Calculated properties

With r²SCAN, we obtain for cubic Zr₃Pd in Pm3̄n, cubic a density of states within about 0.2 eV of the Fermi level of 1.162 states/eV per atom, a shear modulus (Hill average) of 23.26 GPa, a Young's modulus (Hill average) of 65.52 GPa, an elastic constant C11 of 190.7 GPa, an elastic constant C12 of 83.77 GPa and an elastic constant C44 of 12.29 GPa.
With r²SCAN, we obtain for Ni2Ge in P63/mmc (+1.6% uniaxial strain along [11-20], other dimensions held) a density of states within about 0.2 eV of the Fermi level of 0.593 states/eV per atom, an energy relative to the unstrained cell of 2.555 meV/atom and a uniaxial stress, positive in tension of 4.512 GPa.
With HSE12s, we obtain for tetragonal MgSc₂CSn in P4/mmm, tetragonal a density of states within about 0.2 eV of the Fermi level of 0.073 states/eV per atom.
With LDA (VWN), we obtain for tetragonal W₂B in I4/mcm, tetragonal (under uniaxial strain of -2.25% in the [001] direction) a density of states within about 0.2 eV of the Fermi level of 0.608 states/eV per atom.
With PBEsol+D3(BJ), we obtain for a sheet of Na₃Ga₃Se₄Te₂ a density of states within about 0.2 eV of the Fermi level of 0.316 states/eV per atom.
With r²SCAN, we obtain for monoclinic Ti₂Ta₂Nb₂C₃ in C2/m, monoclinic (under biaxial strain of +1.5% in the (001) plane) a density of states within about 0.2 eV of the Fermi level of 0.527 states/eV per atom, an energy relative to the unstrained cell of 7.476 meV/atom and a mean in-plane stress, positive in tension of 5.798 GPa.
Calculations on Ta7W in Cmmm (+2% uniaxial strain along [100]) with r²SCAN yield a density of states within about 0.2 eV of the Fermi level of 1.170 states/eV per atom, an energy relative to the unstrained cell of 3.271 meV/atom and a uniaxial stress, positive in tension of 2.764 GPa.
Calculations on Mo2RhAl in P4/mmm (on the lattice of Mo2RhCo) with DFT-LDA yield a density of states within about 0.2 eV of the Fermi level of 0.659 states/eV per atom and a mean Fermi velocity of 3.092 10⁵ m/s.
With GGA-PBEsol, we obtain for orthorhombic NbV₃Mo₂Si₂ in Pmm2, orthorhombic a density of states within about 0.2 eV of the Fermi level of 0.683 states/eV per atom.
With revTPSS, we obtain for hexagonal Pd₃Sn in P6₃/mmc, hexagonal a density of states within about 0.2 eV of the Fermi level of 0.334 states/eV per atom.
With r²SCAN, we obtain for D019 MoCo₃ (under uniaxial strain of -2% in the [11̄00] direction) a density of states within about 0.2 eV of the Fermi level of 0.668 states/eV per atom, a spin polarisation near the Fermi level of 21.24 % and a largest spin moment on one atom of 0.771 μB.
With rev-vdW-DF2, we obtain for SnPt2S2Se4 in P3m1 (+1.5% uniaxial strain along [0001]) a density of states within about 0.2 eV of the Fermi level of 0.131 states/eV per atom, an energy relative to the unstrained cell of 0.204 meV/atom and a uniaxial stress, positive in tension of 0.328 GPa.
Calculations on rhombohedral HfTaC₂ in R3̄m, rhombohedral ((101̄0) biaxial strain, ε_∥ = -3%, ε_⊥ = 0) with rev-vdW-DF2 yield a density of states within about 0.2 eV of the Fermi level of 0.254 states/eV per atom, a mean Fermi velocity of 7.781 10⁵ m/s, an energy relative to the unstrained cell of 50.64 meV/atom and a mean in-plane stress, positive in tension of -25.24 GPa.
With HSE, we obtain for cubic TiAl₃ a density of states within about 0.2 eV of the Fermi level of 0.455 states/eV per atom and a mean Fermi velocity of 6.402 10⁵ m/s.
Calculations on ZrPt2Se3Te3 in P3m1 with HSE06+D3(BJ) yield a density of states within about 0.2 eV of the Fermi level of 0.158 states/eV per atom.
With r²SCAN, we obtain for LaMo2SiGeC in P4mm a density of states within about 0.2 eV of the Fermi level of 0.429 states/eV per atom, a shear modulus (Hill average) of 105.9 GPa, a Young's modulus (Hill average) of 262.5 GPa, an elastic constant C11 of 374.4 GPa, an elastic constant C12 of 86.17 GPa and an elastic constant C13 of 82.84 GPa.